tetragonal zirconia-structured HfO$_2$ (101)/Hf (0001) interface by r2SCAN+rVV10 with HSE06 band edges => electron injection barrier 1.38 eV; vs measured: Hf on HfO2: Schottky barrier for electrons = 2.15 eV (passive film grown on the metal, in electrolyte, internal photoemission)